| Compound | Space group | Method | Bulk modulus B [GPa] |
|---|---|---|---|
| rhombohedral WZr2C2 | #160 | DFT (PBEsol) | 220 |
| monoclinic YLaCa4Se6 | #12 | PET-OMAD-S (machine-learned potential) | 55 |
| triclinic Sn2HgMgAsP3 | #1 | MACE-MPA-0 (machine-learned potential) | 61 |
| cubic Rh3Ru | #221 | PET-OMAD-S (machine-learned potential) | 288 |
| orthorhombic TiGeO4 | #65 | DFT (PBEsol) | 227 |
| hexagonal LiCsS | #194 | DFT (PBEsol) | 27 |
| tetragonal Ga3CuAs2Se2 | #115 | DFT (PBEsol) | 69 |
| monoclinic Sc2Te2S | #15 | PET-OMAD-S (machine-learned potential) | 47 |